pristine Ru(0001) compared to a-SiO2 with a surface OH density of 4.1 per nm², initial uptake of tricarbonyl(trimethylenemethane)ruthenium after the inhibitor benzenethiol (100 Pa; a full layer wherever it stays), gas-phase precursor at a pressure of 10 Pa
functional: transition-state theory on rev-vdW-DF2//r2SCAN+rVV10 (no better than guessing on published processes)
remark: this method missed its lab check on sticking probabilities; first steps on ideal surfaces, not a film's selectivity; one patch of a glass that a learned potential made; the reference surface relaxed to a lower form; the slab has a lower form; this approach missed its lab check on selectivity; uptake on Ru(0001) is rough
base-10 logarithm of the uptake rate on Ru(0001) relative to SiO2 at 150 °C: -5.5